Calculated properties

Crystal & Space group & System & Functional & Remark & Result \\
\hline
amorphous InGaZnO4 of low density (4.75 g/cm³) & - & O atom (bonded to 2 Ga and 1 Zn; 3.60 Å from the defect) at interstitial H (charge -1; as a hydroxyl; nearest metals Ga at 2.4 Å, Zn at 2.6 Å, In at 2.8 Å, Zn at 3.3 Å and Zn at 3.4 Å) & HSE06 on r²SCAN geometries & such values missed their lab check; a learned potential made the glass; metals trap two of the electrons, and in HSE06 such forms are almost never as stable as charge +1; includes a lasting rearrangement of the glass; the sign means little, as η is near 1 & nuclear quadrupole coupling constant C_Q of ¹⁷O 4.65 MHz \\
bare (-111) surface of monoclinic HfO$_{2}$ & - & Br atom (bonded to H, and to Hf of the surface) of intact adsorbed HBr, surface coverage 0.76 nm⁻² & r²SCAN ΔSCF on r²SCAN+rVV10 geometries & its lab check passed, but had no case like this; at best metastable, as a reacted form is lower & E$_{B}$(Br 3d5/2) (adsorbate-free surface E$_{vac}$ = 0, calibrated to one experimental line) 76.89 eV \\
CsCl-type NiAl(110) exposed to 7.5 hydrogen atoms per nm², deposited randomly, post-deposition annealed & - & ensemble average over 2 supercells, each 93 Å² in surface area & r2SCAN meta-GGA & not checked against measurements; the samples are probably one ordered structure & fraction of reflected electrons with conserved in-plane wavevector 0.86; electron band-switching probability on reflection 0.11 \\
a single Ru adatom on Cu(100) with Mn in a quarter of its top layer & - & - & transition-state theory on RPBE with PBEsol's prefactor & not checked against measurements; functionals disagree on its spin; the added element's arrangement is assumed & adatom hop rate per path along the easy diffusion direction at 25 °C 0.012 s⁻¹; adatom hop rate per path along the easy diffusion direction at 100 °C 9.5 s⁻¹; adatom hop rate per path along the easy diffusion direction at 250 °C 20000 s⁻¹; adatom hop rate per path along the easy diffusion direction at 400 °C 1.4e+06 s⁻¹ \\
SiGe:Al (F-43m, N_Al = 8.7×10²⁰ cm⁻³, 3.7% of Ge sites) & - & periodically doped ordered alloy, neutral impurities, r2SCAN cell parameters from before doping, excluding SOC & HSE06 on r²SCAN geometries & not checked against measurements & ΔE$_{V}$ on doping (host-core aligned) 0.154 eV; Bloch character retained by the valence band edge 95 %; Al character at the top of the valence band 2.9 %; CBM energy of the doped crystal relative to the pristine CBM, after alignment at the host cores 0.060 eV; unfolded spectral weight of the conduction band minimum 99 %; Al contribution to the conduction band minimum 1.1 % \\
bare Pt(111) surface & - & aniline adsorbed, 10 Pa gas pressure, 1.07 nm² cell & transition-state theory on r²SCAN+rVV10 & its electronic state is in doubt & log10(equilibrium coverage) of the molecularly adsorbed species at 250 °C, as a fraction of sites and with reactions neglected 0.0 \\
gaseous Co(O)H2 & - & name: dihydridooxocobalt & ωB97M-V//ωB97X-D3(BJ) & a species has a lower, rearranged form & Co(3d) character of the hole left by vertical ionisation 67 %; O(2p) character of the hole left by vertical ionisation 28 %; RMS radius of the vertically ionized orbital 1.1 Å \\
La$_{3}$Ni$_{2}$B$_{2}$N$_{3}$ & I4/mmm, tetragonal & after r2SCAN structural relaxation & GGA-PBEsol & - & G/A (ballistic) across (001) 0.312 ×10¹⁵ S/m²; G/A (ballistic) across (100) 0.611 ×10¹⁵ S/m²; G/A (ballistic) across (110) 0.596 ×10¹⁵ S/m²; G/A (ballistic) across (101) 0.602 ×10¹⁵ S/m²; G/A (ballistic) across (111) 0.592 ×10¹⁵ S/m² \\
product complex of the gas-phase protolysis WH2Cp2 + N2H4 → WH2(NH2NH)Cp + CpH & - & spin-zero state & PW6B95-D3(BJ)//ωB97X-D3(BJ) & not checked against measurements & H(298 K) − ΣH(free reactants, 298 K) 72.3 kJ/mol \\
aqueous ligand substitution [VO$_{2}$(OH)$_{2}$]⁻ + H$_{2}$O$_{2}$ → [VO(O$_{2}$)(OH)$_{2}$]⁻ + H$_{2}$O & - & ligand, in any protonation state: peroxide & PBE0-D3(BJ)/SMD//B3LYP-D4 with no outer waters & not checked against measurements, and ωB97M-V/SMD's mean absolute error on binding constants is 8.1 log units & decimal logarithm of the equilibrium constant K at 25 °C 4.7 \\
an isolated pair of neutral O and Mg atoms & - & lowest electronic state found & scalar-relativistic r²SCAN & - & energy of the next electron configuration found above the lowest at 1.3 Å separation 0.82 eV; energy of the next electron configuration found above the lowest at 1.4 Å separation 0.91 eV; energy of the next electron configuration found above the lowest at 1.5 Å separation 0.94 eV \\
amorphous indium gallium zinc oxide with an atomic ratio of In:Ga:Zn = 5:1:6 & - & O atom (neighbours Zn at 1.91 Å (which has 3 O), Zn at 1.97 Å (4 O), Zn at 2.03 Å (4 O), Zn at 2.07 Å (4 O); 2.57 Å from the defect) at an O vacancy holding one H (charge -1; as H on metal; the missing O was bonded to 1 In, 1 Ga and 2 Zn; nearest metals Zn at 2.0 Å, In at 2.1 Å, Zn at 2.3 Å, Ga at 2.4 Å and Zn at 2.9 Å) & LAK ΔSCF on r²SCAN geometries & not checked against measurements; a learned potential made the glass; it may ionize in a larger cell; metals trap two of the electrons, and in HSE06 such forms are almost never as stable as charge +1; without the cell's charged background, about 0.2 eV higher per unit of positive charge & O 1s core-level binding energy shift relative to the O average in the defect-free film 0.54 eV \\